Computed values

[PBE] GeC3 [No. 115], F_i (q = 0) defect, 32-atom cell: total magnetization of the cell = 0.986 μB, largest local magnetic moment (spin contribution) = 0.189 μB
[PW91] NiO [No. 166], Cl_O defect, 1 in 14 (remark: doubtful): total magnetization of the cell = 0.001 μB, largest local magnetic moment (spin contribution) = 1.324 μB
[PBEsol] CaSr3HF7 [No. 38], V_F (q = 0) defect (site 4 of 5), 24-atom cell: total magnetization of the cell = 1 μB, largest local magnetic moment (spin contribution) = 0.041 μB
[mBJ] ZnCdMgO3 [No. 11], F_i (q = 0) defect, 24-atom cell (remark: doubtful: the cell, or its vacuum, may be too small for this result): total magnetization of the cell = 1 μB, largest local magnetic moment (spin contribution) = 0.474 μB